DFT results

## Au2GaSn2 (Cmc21), In substituting for Ga, 1 in 6
DFT (r2SCAN) results
average DOS within approximately ±0.4 eV of the Fermi level: 0.270 states/eV per atom

## rhombohedral MgPb3S2Se2 (R3m, #160), substitutional Sb impurity at the Pb site (SbPb) (next to 6 S), substitution level 1/12
PET-MAD-S 1.6 (machine-learned potential) results
substitution energy E_sub: 1.58 eV

## triclinic Cs2Bi2O5 (P1, #1)
DFT-PBEsol results
length of lattice vector a: 5.891 Å
unit cell dimension b: 6.604 Å
c: 6.886 Å

## Sc2Rh4ZnAgB (I4mm)
MACE-MPA-0 (machine-learned potential) results
V/N: 14.9 A^3/atom